Simulation summary

## Nb-V-Ni compound NbV3Ni8 (Immm), (001) plane strained biaxially by +1%
r²SCAN results
calculated energy band gap: 0.00 eV

## GaAl2B2P5 (R3m)
GGA-PBEsol results
compression modulus: 104 GPa